Si3GeSn2 [Imm2]
functional: PBEsol
ΔE<sub>f</sub>: 0.1 eV/atom